Computed values

crystal	symmetry	system	functional	remark	result
plutonium monosilicide	Pnma	-	MACE-MPA-0 (machine-learned potential)	-	E_f -0.56 eV atom⁻¹
Li2TlGaSe4	Aem2	-	OFR2	-	electron effective mass 0.22 m_e
ordered GeTe0.5S1.5	C2	uniaxially strained by -0.5% along [010]	r²SCAN	doubtful	hole effective mass mh* harmonically averaged over directions 1.416 m_e
C4H12Cl2CoN20	P4nc	at 4 GPa	r²SCAN	-	magnetic moment per atom 0.03 μB/atom